Within r²SCAN, ordered NiGe0.125Si0.875 (P-1, triclinic) is found to have an adsorption energy of COOH by r2SCAN of -1.32 eV and an adsorption energy of HCOO by r2SCAN of -2.57 eV.

Within r²SCAN, the (0001) facet of Fe7Mn6 (R-3m, rhombohedral) is found to have an adsorption energy of COOH by r2SCAN of -1.92 eV, an adsorption energy of HCOO by r2SCAN of -2.83 eV and an adsorption energy of COOH less that of HCOO by r2SCAN of 0.909 eV.

The (110) facet of BiTi3Te (P4/nmm, tetragonal) (slab: large) was studied in r²SCAN, where its adsorption energy of COOH by r2SCAN equals -2.72 eV, its adsorption energy of HCOO by r2SCAN equals -3.55 eV and its adsorption energy of COOH less that of HCOO by r2SCAN equals 0.831 eV.

The (110) facet of Fe4ErGe2 (Pnnm, orthorhombic) was studied in r²SCAN, where its adsorption energy of COOH by r2SCAN equals -1.66 eV, its adsorption energy of HCOO by r2SCAN equals -3.41 eV and its adsorption energy of COOH less that of HCOO by r2SCAN equals 1.756 eV.

Within r²SCAN, the (111) surface of Co21Al2B6 (Fm-3m) is found to have an adsorption energy of COOH by r2SCAN of -1.63 eV, an adsorption energy of HCOO by r2SCAN of -2.58 eV and an adsorption energy of COOH less that of HCOO by r2SCAN of 0.951 eV.

The (110) facet of Ga4Mn (Im-3m, cubic) was studied in r²SCAN, where its adsorption energy of COOH by r2SCAN equals -1.21 eV, its adsorption energy of HCOO by r2SCAN equals -2.34 eV and its adsorption energy of COOH less that of HCOO by r2SCAN equals 1.128 eV.

Within r²SCAN, the (110) surface of NdMgNi4H4 (Pmn21) is found to have an adsorption energy of COOH by r2SCAN of -1.98 eV, an adsorption energy of HCOO by r2SCAN of -2.71 eV and an adsorption energy of COOH less that of HCOO by r2SCAN of 0.734 eV.

Cu3Au4Ga (Pmma) was studied in r²SCAN, where its adsorption energy of COOH by r2SCAN equals -0.60 eV, its adsorption energy of HCOO by r2SCAN equals -1.45 eV and its adsorption energy of COOH less that of HCOO by r2SCAN equals 0.85 eV.